Compound & Space group & System & Method & Result \\
\hline
W$_2$IrPt & Pmm2, No. 25 & [010] axis strained uniaxially by +3% & LDA & D(E) averaged from about 0.2 eV below to about 0.2 eV above E$_F$ 0.526 states/eV per atom; avg. Fermi velocity v$_F$ 5.171 10⁵ m/s \\
FeInO$_3$ & R32, No. 155 & - & MACE-MPA-0 (machine-learned potential) & G$_{Hill}$ 66.50 GPa; modulus of elasticity (Hill average) 176.2 GPa \\